DFT results

- TiW8 [I4/mmm]: r2SCAN meta-GGA mass density 17.67 g/cm^3, signed distance to the hull of all other phases (positive above) 0 meV per atom, E_coh per atom 7.66 eV atom⁻¹, total DOS at the Fermi energy 0.31 per eV per atom
- NiMnO2F2 [#13]: r2SCAN+U ΔHf -2.03 eV atom⁻¹
- Ho3GaTe2 [#12], temperature: 300: r2SCAN+rVV10 four-phonon (4ph) share of scattering among the phonons responsible for heat transport at 300 K from the Peierls–Boltzmann equation in r2SCAN 9.5 %, r2SCAN BTE mean free path Λ50 at 50% thermal conductivity accumulation at 300 K 36.6 nm
- Ni5B3 [#140]: r2SCAN meta-GGA r.m.s. velocity on the Fermi surface 2.94 10⁵ m/s, ωp (E ∥ a) 3.79 eV, b-axis plasma energy ħω_p 3.79 eV, intraband plasma frequency for c-axis polarisation 2.80 eV
- 1T-TiTe2: vdW-DF3-opt2 ΔHf -0.71 eV atom⁻¹ [lab value: formation enthalpy -50.9 kcal/mol, or -0.736 eV/atom]
- Fe4Ge3As [Pm]: r2SCAN meta-GGA magnetization M 0.00 μ_B/atom
- CsN [Immm]: HSE06 hybrid DFT calculated VBM–CBM gap 0.94 eV
- LiCd2InTe4 [I-42m]: r2SCAN+rVV10 mass density 5.30 g/cm^3, signed distance to the hull of all other phases (positive above) -1 meV per atom, E_coh per atom 2.75 eV atom⁻¹
- CdIn2Se4 [#111], (110) face: r2SCAN+rVV10 γ_surf 0.63 J m-2
- UNi4Pt [#216], (331) face: r2SCAN meta-GGA γ_surf 2.29 J m-2
- Ge5Te6 [#6], (001) face: r2SCAN+rVV10 γ_surf 0.16 J m-2
- In4AsP3 [#121], temperature: 300: r2SCAN+rVV10 lattice thermal conductivity along [001] at 300 K obtained by solving the BTE with r2SCAN force constants 37.11 W/mK
- Gd2MoO6 [I41/acd]: derived from displacements and Berry phases for the dielectric response (r2SCAN+U) lowest polar phonon frequency 85 cm⁻¹
- Y2AsS [#166]: r2SCAN meta-GGA r2SCAN square-wire resistivity ρ (w = 8 nm, T = 300 K, any SOC correction included) 38.5 μΩ·cm, τ_Drude (300 K, r2SCAN, SOC-corrected where applicable) 11.1 fs, ρph(77 K) from Ziman's formula (r2SCAN, with any SOC correction) 2.47 μΩ·cm, ħω_p (r2SCAN, incl. any SOC correction) 5.00 eV, temperature coefficient of the phonon-limited resistivity at 300 K (r2SCAN, with any spin-orbit correction) 0.368 % per K, resistivity anisotropy ρ_max/ρ_min (r2SCAN, with any spin-orbit correction) 1.16
- Ni2AlGe3 [#20]: r2SCAN meta-GGA ΔHf -0.26 eV atom⁻¹
- ZnGa4As4S [#160], (11-26) face: r2SCAN meta-GGA (remark: may be polar) γ_surf 0.91 J m-2